r²SCAN run on LaCo2Sb2 (I4/mmm) finished: resistivity–mean free path product along the worst axis = 25.7 ×10⁻¹⁶ Ω m²
r²SCAN run on ZrTiAs2 (zirconium titanium arsenide) (P63mc, #186) finished: intensity reflection coefficient at 450 nm = 41 %, intensity reflection coefficient at 550 nm = 46 %, intensity reflection coefficient at 633 nm = 50 %, intensity reflection coefficient at 650 nm = 52 %
r²SCAN run on Hf2CrB2 (hafnium chromium boride) (P4/mbm, #127) finished: cell volume per atom = 12.8 Å^3/atom
r2SCAN+rVV10 run on Sr-Ca-Cd-Bi compound SrCaCdBi2 (Cmc21, #36) finished: formation enthalpy = -0.82 eV atom⁻¹
r²SCAN run on TiTa2Au (P4mm) finished: formation enthalpy = -0.14 eV atom⁻¹
r²SCAN run on Sr-Pt-Sn compound Sr3Pt2Sn7 (Cmmm, #65) finished: strontium 4d density of states at the Fermi energy per eV per strontium atom = 0.36, platinum 5d density of states at the Fermi energy per eV per platinum atom = 0.27, tin 5s density of states at the Fermi energy per eV per tin atom = 0.088, tin 5p density of states at the Fermi energy per eV per tin atom = 0.46
r²SCAN run on Sr4MgTi3O12 (strontium magnesium titanium oxide) (Im-3m, #229) finished: density of states at the Fermi level = 0.36 per eV per atom
r²SCAN run on Zr3CrAl3Ge2 (zirconium chromium aluminum germanide) (P-62m, #189) finished: 4s orbital population per Ge atom (occupied states) = 1.2, occupied Ge 4s band center relative to the Fermi level = -9.86 eV, 4p orbital population per Ge atom (occupied states) = 3.0, occupied Ge 4p band center relative to the Fermi level = -3.85 eV